Simulation summary

compound & symmetry & functional & result \\
\hline
AlBS3 & Cmc21 & r2SCAN+rVV10 & magnitude of the B quadrupole coupling constant 0.398 MHz; highest nuclear quadrupole resonance frequency of boron 0.207 MHz \\
LaCuPb intermetallic & #194 & r²SCAN & C_abs/V of a small sphere in water (400–700 nm) 16 μm²/μm³; C_abs/V of a small sphere in water (700–1350 nm) 4.9 μm²/μm³ \\
cesium lithium indium fluoride Cs2LiInF6 & #225 & r2SCAN with spin–orbit coupling & VB spin splitting 0.00 meV; spin-splitting parameter α of the valence band 0.00 eV Å; spin-orbit-induced spin splitting in the conduction band 0.00 meV; conduction-band spin-splitting constant α 0.00 eV Å \\
CaHfGeO5 & #15 & r2SCAN with spin–orbit coupling & VB spin splitting 0.00 meV; spin-splitting parameter α of the valence band 0.00 eV Å; spin-orbit-induced spin splitting in the conduction band 0.00 meV; conduction-band spin-splitting constant α 0.00 eV Å \\
FeCm3O6 & #36 & r2SCAN+U & n(Fe 3d) per atom summed over filled states 5.8; band center ε_3d − E_VBM of occupied Fe states -5.75 eV; Cm 6d orbital occupancy per atom 1.2; occupied Cm 6d band center relative to the VBM -3.50 eV; Cm 5f orbital occupancy per atom 7.1; occupied Cm 5f band center relative to the VBM -1.18 eV \\
MgZr2Au2 intermetallic & #127 & r²SCAN & L* value 78; color coordinate a* 4; b* -1; CIELAB chroma 4 \\
K10O3Br4 & #139 & r2SCAN+rVV10 & nearest-neighbour bond length d(K–O) 2.51 Å; nearest-neighbour bond length d(K–Br) 3.30 Å \\
scandium vanadium antimonide ScVSb & #62 & r²SCAN & atomic volume 20.3 Å^3/atom \\
kotoite-type Cd3(BO3)2 & - & r²SCAN & Bader volume averaged over Cd sites 14.8 Å³; Bader volume averaged over B sites 1.5 Å³; Bader volume averaged over O sites 13.7 Å³ \\
Ba3MgIn2 intermetallic & #123 & r²SCAN & formation enthalpy -0.37 eV/atom \\
Y2Pd4GaAl3 intermetallic & #115 & r²SCAN & Bader volume averaged over Y sites 16.1 Å³; Bader volume averaged over Pd sites 27.0 Å³; Bader volume averaged over Ga sites 16.3 Å³; Bader volume averaged over Al sites 9.0 Å³ \\
LaCu2Al5 intermetallic & #71 & r²SCAN & ε′(633 nm) 2.0; imaginary part of the dielectric function at 633 nm 34 \\
Mg3Pt2Si2 & Pbcm & r²SCAN & nearest-neighbour bond length d(Pt–Si) 2.36 Å; nearest-neighbour bond length d(Mg–Si) 2.75 Å \\
potassium sodium neptunium oxide K3NaNp2O6 & #15 & r2SCAN+U & nearest-neighbour bond length d(Np–O) 2.27 Å; nearest-neighbour bond length d(Na–O) 2.54 Å; nearest-neighbour bond length d(K–O) 2.64 Å \\
BaHg2 intermetallic & #191 & r²SCAN & n(Ba 5p) per atom summed over filled states 6.0; Ba 5p-band center vs. EF (occupied states) -14.32 eV; n(Hg 5d) per atom summed over filled states 10; Hg 5d-band center vs. EF (occupied states) -7.59 eV \\
La5Ir2Sb & I4/mcm & r²SCAN & resistivity × MFP, worst axis 45.7 ×10⁻¹⁶ Ω m²; spin polarization of the current -15 % \\
Ag12Zn3In & P4/mmm & r²SCAN & nearest-neighbour Ag–Ag distance 2.84 Å; nearest-neighbour bond length d(Ag–Zn) 2.84 Å; nearest-neighbour bond length d(Ag–In) 2.90 Å \\
rubidium sodium bismuth phosphide Rb4Na2BiP & #187 & r2SCAN+rVV10 & nearest-neighbour bond length d(Na–Bi) 3.20 Å; nearest-neighbour bond length d(Na–P) 3.20 Å; nearest-neighbour Rb–Rb distance 3.50 Å; nearest-neighbour bond length d(Rb–P) 3.65 Å \\
C32H22CuF2N6S4 & C2/m & r2SCAN+rVV10 & mh* along b 22 m0 \\
BaMg4Ga2 intermetallic & #65 & r²SCAN & L* value 83; color coordinate a* 1; b* 2; CIELAB chroma 2 \\
rhodium zinc boride Rh5ZnB2 & #71 & r²SCAN & C_abs/V of a small sphere in water (400–700 nm) 16 μm²/μm³; C_abs/V of a small sphere in water (700–1350 nm) 4.4 μm²/μm³ \\
tungsten molybdenum telluride WMo2Te6 & #156 & r2SCAN+rVV10 & n(W 5d) per atom summed over filled states 5.2; band center ε_5d − E_VBM of occupied W states -2.40 eV; n(Mo 4d) per atom summed over filled states 5.4; band center ε_4d − E_VBM of occupied Mo states -2.32 eV; n(Te 5s) per atom summed over filled states 1.8; band center ε_5s − E_VBM of occupied Te states -11.36 eV \\
Ca2MgBi2 intermetallic & #72 & r2SCAN+rVV10 & n(Bi 6s) per atom summed over filled states 1.8; band center ε_6s − E_VBM of occupied Bi states -10.36 eV; n(Bi 6p) per atom summed over filled states 4.9; band center ε_6p − E_VBM of occupied Bi states -1.72 eV \\
cerium manganese germanide CeMn2Ge2 & #139 & r²SCAN & cerium 5d density of states at the Fermi energy per eV per cerium atom 0.34; cerium 4f density of states at the Fermi energy per eV per cerium atom 1.05; manganese 3d density of states at the Fermi energy per eV per manganese atom 0.22; germanium 4s density of states at the Fermi energy per eV per germanium atom 0.011; germanium 4p density of states at the Fermi energy per eV per germanium atom 0.10 \\
lithium mercury chloride LiHgCl3 & #36 & r2SCAN+rVV10 & n(Hg 5d) per atom summed over filled states 10; band center ε_5d − E_VBM of occupied Hg states -5.22 eV; n(Cl 3p) per atom summed over filled states 5.6; band center ε_3p − E_VBM of occupied Cl states -1.66 eV \\
LiGeSe2 & #2 & r²SCAN & nearest-neighbour bond length d(Ge–Se) 2.30 Å; nearest-neighbour bond length d(Li–Se) 2.74 Å \\
copper scandium oxide Cu3ScO6 & #65 & r²SCAN & Bader volume averaged over Cu sites 8.7 Å³; Bader volume averaged over Sc sites 8.3 Å³; Bader volume averaged over O sites 11.2 Å³ \\
Ag6TaF12 & R-3 & r²SCAN & DOS(EF) 0.35 per eV per atom \\
As2Se2S & R-3m & r2SCAN+rVV10 & n(As 4s) per atom summed over filled states 1.9; band center ε_4s − E_VBM of occupied As states -10.41 eV; n(As 4p) per atom summed over filled states 2.7; n(Se 4p) per atom summed over filled states 4.2; band center ε_4p − E_VBM of occupied Se states -3.14 eV; n(S 3p) per atom summed over filled states 4.5 \\
Ti4PTe5 & #12 & r²SCAN & titanium 3d density of states at the Fermi energy per eV per titanium atom 0.78; phosphorus 3p density of states at the Fermi energy per eV per phosphorus atom 0.026; tellurium 5s density of states at the Fermi energy per eV per tellurium atom 0.005; tellurium 5p density of states at the Fermi energy per eV per tellurium atom 0.21 \\
CePt2 intermetallic & #227 & r²SCAN & cerium 5d density of states at the Fermi energy per eV per cerium atom 0.30; cerium 4f density of states at the Fermi energy per eV per cerium atom 0.59; platinum 5d density of states at the Fermi energy per eV per platinum atom 0.10 \\
ReCl2F6 & #7 & r2SCAN+rVV10 & net spin moment 0.11 Bohr magnetons per atom \\